Computed values

gas-phase ligand exchange between Zr(CH3)F3 and Al(CH3)3 to form Zr(CH3)2F2 and Al(CH3)2F
functional: collision-limit rate theory on PBE0-D3(BJ)//ωB97X-D3(BJ)
remark: not checked against measurements; no saddle was found, and the real rate may be far lower; the pair may be trapped as a complex
log10 of an upper limit on the rate constant (cm³ molecule⁻¹ s⁻¹) at 100 °C in the high-pressure limit: -12.2
log10 of an upper limit on the rate constant (cm³ molecule⁻¹ s⁻¹) at 200 °C in the high-pressure limit: -11.4
log10 of an upper limit on the rate constant (cm³ molecule⁻¹ s⁻¹) at 300 °C in the high-pressure limit: -10.8
log10 of an upper limit on the rate constant (cm³ molecule⁻¹ s⁻¹) at 400 °C in the high-pressure limit: -10.4

amorphous indium gallium oxide with an atomic In:Ga ratio of 2:1, O atom (bonded to 1 In and 2 Ga; 2.94 Å from the defect) at interstitial H (charge +1; as a hydroxyl; nearest metals In at 2.5 Å, Ga at 2.6 Å, In at 2.6 Å, Ga at 2.8 Å and In at 2.8 Å)
functional: DFT (r2SCAN)
remark: not checked against measurements; a learned potential made the glass; without the cell's charged background, about 0.2 eV higher per unit of positive charge; with the core hole its sign may differ
initial-state O 1s core-level binding energy shift relative to the O average in the defect-free film: 0.24 eV
initial-state oxygen 1s core-electron binding energy minus that of the same atom without the defect: 0.21 eV

rocksalt-structured AlN with 4.17% of its cation sites taken by Li and 8.33% by Hf, unstressed, disorder represented by a single Al42Hf4Li2N48 quasirandom cell
functional: r²SCAN+rVV10
average QTAIM atomic charge of Al: 2.54 e
average QTAIM atomic charge of Li: 0.88 e
average QTAIM atomic charge of Hf: 2.40 e
average QTAIM atomic charge of N: -2.46 e

amorphous indium zinc oxide with an atomic In:Zn ratio of 5:1, In atom (bonded to 5 O; 2.26 Å from the defect) at an O vacancy with one H 4.1 Å away (charge +1; as H on metal; the missing O was bonded to 4 In; the metals nearest to the vacant site are In at 2.2 Å, In at 2.3 Å, In at 2.5 Å, In at 2.7 Å and Zn at 2.9 Å)
functional: DFT (r2SCAN)
remark: such values missed their lab check, which had only other elements; a learned potential made the glass
C_Q(¹¹⁵In): -196 MHz
EFG asymmetry parameter η: 0.25

cubic ZrN [Fm-3m], stretched along [111] with all other stress components relaxed to a constant 4 GPa hydrostatic pressure, stress and strain in excess of their hydrostatic values
functional: DFT (r2SCAN)
[1-10] lateral strain at a longitudinal tensile strain of 15%: -3.4 %
[1-10] lateral strain at a longitudinal tensile strain of 17.5%: -3.7 %
[1-10] lateral strain at a longitudinal tensile strain of 20%: -3.9 %

intermediate in the gas-phase ligand-exchange reaction PtCl2(CO)2 + GeH4 → PtHCl(CO)2 + GeH3Cl, spin singlet, Pt-Cl retained and Pt-H formed, other reacting bonds absent
functional: ωB97X-D3(BJ)
Pt-Cl bond length (bond that breaks during the reaction): 2.31 Å
Mayer bond index of the Pt-Cl bond that the reaction cleaves: 0.72
Ge-H bond length (bond that breaks during the reaction): 2.81 Å
Mayer bond index of the Ge-H bond that the reaction cleaves: 0.05
r_Pt–H (bond formed during the reaction): 1.56 Å
bond order (Mayer) of the Pt–H bond formed on going from reactants to products: 0.78

amorphous In-Ga-Zn oxide (In:Ga:Zn = 5:1:3), O atom (bonded to 3 In; 3.26 Å from the defect) at interstitial H (charge -1; as H on metal; nearest metals In at 1.8 Å, In at 1.9 Å, Zn at 2.7 Å, Zn at 3.4 Å and In at 3.4 Å)
functional: HSE06 on r²SCAN geometries
remark: such values missed their lab check; a learned potential made the glass; usually not the lowest form at this charge; includes a lasting rearrangement of the glass
¹⁷O QCC (C_Q): 5.30 MHz

tetragonal NbAl3 [I4/mmm], Mg diffusion via vacancies, on the Al sublattice, in a pair with one Al vacancy
functional: optB86b-vdW on r²SCAN geometries
remark: not checked against measurements
solute–vacancy binding energy (positive = attractive): -0.06 eV

reaction Rh(CH3C(O)CHC(CH2)O)(acac)2* → Rh(acac)2* + CH3C(O)CHC(CH2)O* on Rh(111) precovered with 23.5 B per nm², 1.57 nm² cell, acac: acetylacetonate
functional: harmonic transition-state theory on RPBE//rev-vdW-DF2
remark: the surface itself rearranges; the layer rearranges into a higher form than its reference, and a lower one may exist; the layer has a lower arrangement that the search missed; counts from the reactant's rearranged layer; the search may have missed a lower arrangement of the layer
log10 k_b (s⁻¹ per site, unit coverages) at 300 °C: -6.5

a-Al2O3-coated a-SiO2, Al atom (bonded to 1 H at 1.61 Å and 3 O at 1.72 to 1.83 Å; bonded to the added H; 2.4 Å into the amorphous Al2O3 from the interface) at an O vacancy with added 2 H (charge 0; 0.8 Å into the amorphous Al2O3 from the interface) in a stack
functional: HSE06 ΔSCF
remark: atoms' shifts narrowly missed their lab check; one small model of the interface; the frozen core made Al's shifts 12% off in test molecules
Al 2p chemical shift from the average binding energy in the bulk-like region of the amorphous Al2O3 in the absence of the defect: -0.17 eV

amorphous gallium zinc oxide with an atomic Ga:Zn ratio of 2:1, O atom (bonded to 3 Ga; 3.74 Å from the defect) at interstitial H (charge -1; as a hydroxyl; nearest metals Zn at 2.3 Å, Ga at 2.4 Å, Zn at 2.9 Å, Ga at 2.9 Å and Ga at 3.1 Å)
functional: LAK on r²SCAN geometries
remark: such values missed their lab check; a learned potential made the glass; metals trap two of the electrons; includes a lasting rearrangement of the glass
¹⁷O QCC (C_Q): 4.99 MHz

splitting of adsorbed SiH3CH3 into adsorbed SiH2CH3 and one hydrogen adatom on Si-terminated Mo3Si(110) with silicon predeposited at an areal density of 17.7 atoms/nm², slab cell with a surface area of 1.35 nm²
functional: r²SCAN+rVV10//rev-vdW-DF2
remark: the same calculation in rev-vdW-DF2 missed its lab check on clean surfaces' barriers; the surface itself rearranges; the layer rearranges into a lower form than its reference; the search may have missed a lower arrangement of the layer
reverse barrier referenced to the products adsorbed separately: 1.52 eV

WO3 (amorphous), reaction W-O + H2S → W-SH + H-O of one molecule with one W-O bond, one representative site, d(W–O) = 1.81 Å, ∠W–O–W = 124°, attacked W bound to 4 O, leaving O to 2 W
functional: transition-state theory on r²SCAN+rVV10
remark: not checked against measurements; a learned potential made the glass; its cells are open ones, with large voids; the attacked bond doesn't fully break; no tunnelling or back reaction
log₁₀(k_0/s⁻¹) at 25 °C, with the zero-point term absorbed into the prefactor k_0: 14.0
log₁₀(k_0/s⁻¹) at 400 °C, with the zero-point term absorbed into the prefactor k_0: 13.2
log₁₀(k_0/s⁻¹) at 900 °C, with the zero-point term absorbed into the prefactor k_0: 12.9

tetragonal Ti2CN [I41/amd], Fe diffusion via vacancies, ordered compound, not a random alloy, X_Ti–V_Ti pair (X = migrating atom)
functional: PBEsol on r²SCAN geometries
remark: the same calculation in r2SCAN missed its lab check; diffusion in real samples may be far faster
diffusion activation energy at the equilibrium vacancy concentration, bulk Ti reference: 9.54 eV

La-doped HfO2/SiO2 dielectric stack on the (001) surface of silicon, Si dangling bond (backed by two Si and one O) with added F (charge 0; 0.1 Å into the amorphous SiO2 from the Si/SiO2 interface at the channel's upper face; nearest its centre are Si at 0.8 Å, F at 0.8 Å and O at 2.0 Å) in a stack
functional: PBEsol on HSE06 geometries
remark: atoms' shifts narrowly missed their lab check; one small model of the interface
defect-induced initial-state Si 2p CLS of a single atom at 0.8 Å from the centre of the defect: 0.64 eV
defect-induced initial-state O 1s CLS of a single atom at 2.0 Å from the centre of the defect: 0.14 eV
defect-induced Si 2p BE shift without final-state effects (mean of 2 atoms 2.7 Å from the defect center): -0.01 eV
defect-induced initial-state O 1s CLS of a single atom at 3.3 Å from the centre of the defect: -0.06 eV
defect-induced initial-state O 1s CLS of a single atom at 3.6 Å from the centre of the defect: -0.07 eV
defect-induced initial-state Si 2p CLS of a single atom at 3.7 Å from the centre of the defect: 0.08 eV

amorphous indium gallium oxide with an atomic In:Ga ratio of 1:2, O atom (bonded to 3 In and 1 Ga at 2.00 to 2.32 Å), quenched sample no. 7, free of defects
functional: DFT (r2SCAN)
remark: such values missed their lab check; a learned potential made the glass; the sign means little, as η is near 1
¹⁷O QCC (C_Q): -1.91 MHz
EFG asymmetry parameter η: 0.99

gas-phase ligand exchange between PtCl2(CO)2 and In(CH3)3 to form Pt(CH3)Cl(CO)2 and In(CH3)2Cl
functional: transition-state theory with Eckart tunneling on r²SCAN-D4//ωB97X-D3(BJ)
remark: not checked against measurements
log10 k at 100 °C (high-pressure limit, k in cm³ molecule⁻¹ s⁻¹): -19.2
log10 k at 200 °C (high-pressure limit, k in cm³ molecule⁻¹ s⁻¹): -18.5
log10 k at 300 °C (high-pressure limit, k in cm³ molecule⁻¹ s⁻¹): -18.0
log10 k at 400 °C (high-pressure limit, k in cm³ molecule⁻¹ s⁻¹): -17.7

silicon (100)-(2×1) with a single chlorine on each dimer atom, etch step (*Si)2SiCl2 + F(g) → (*Si)SiCl2F + *Si• (F• breaking the Si-Si back bond; once the site has reacted with 1 Cl2), 1.18 nm² slab cell
functional: r²SCAN+rVV10
remark: includes the strain of a crowded layer
zero-point correction to the adsorption energy before reaction: 0.02 eV

interstitially incorporated P in amorphous Ru37Ta37N26, initially placed in the largest voids and relaxed, averaged over sites
functional: DFT (r2SCAN)
remark: a learned potential made the glass
Bader charge of P at its equilibrium site: -1.01 e
Bader volume of P at its equilibrium site: 17.2 Å^3
on-site magnetic moment of phosphorus in its relaxed configuration: 0 μB
nearest-neighbor distance of P in the relaxed structure: 2.34 Å

oxidation of the Si-Si bond in the silicon cluster model SiH2(SiH3)-SiH3 by H2O2 in aqueous solution, explicit solvation by 4 extra waters, 1 molar etchant, oxidation in more than one elementary step
functional: ωB97M-V/SMD//B3LYP-D4
remark: this method missed its lab check
free energy of the pre-reaction complex with respect to the isolated reactants at 25 °C: 28.5 kJ mol⁻¹
ΔG(INT) vs. separated reactants (bond intact, 25 °C): 94.8 kJ mol⁻¹
Gibbs free energy of TS2 (Si–O bond formation, Si–Si and O–O bond cleavage) relative to the separated reactants at 25 °C: 118.6 kJ mol⁻¹
ΔG_PC relative to isolated reactants (T = 25 °C): -467.8 kJ mol⁻¹

a-InGaZnO (In:Ga:Zn = 4:1:1), In atom (with a share of the trapped electrons; neighbours O at 2.16, 2.16, 2.21, 2.23 and 2.26 Å; nearest metal Ga at 2.93 Å; 3.87 Å from the defect) at interstitial H (charge -1; as a hydroxyl; nearest metals In at 2.4 Å, Ga at 2.5 Å, In at 2.5 Å, In at 2.6 Å and Zn at 2.7 Å)
functional: HSE06 on r²SCAN geometries
remark: such values missed their lab check, which had only other elements; a learned potential made the glass; it may ionize in a larger cell; metals trap two of the electrons, and in HSE06 such forms are almost never as stable as charge +1; includes a lasting rearrangement of the glass
C_Q(¹¹⁵In): 112 MHz
EFG asymmetry parameter η: 0.25

the reaction CoO(EtCp)* → Co(EtCp)* + O* on Co(0001)
functional: rev-vdW-DF2
remark: this method puts whole depositions too far uphill
ΔE_r (each adsorbed species calculated separately): 0.08 eV

beta-Ga2O3, N–Zn complex (N_O–Zn_Ga), +2 charge state, on 4-fold gallium and 3-fold oxygen sites, in C1 symmetry
functional: RPBE at r²SCAN's lattice
N-O bond distance at the defect site: 1.280 Å

gas-phase reaction SiBr4 + CH3C(O)OH → SiBr3OC(CH3)(O) + HBr
functional: ωB97M-V//ωB97X-D3(BJ)
remark: this method missed its lab check on activation energies; part of the path wasn't followed, so the barrier may be higher
enthalpy of the singlet transition state relative to the separated reactants at 298 K: 53.0 kJ mol⁻¹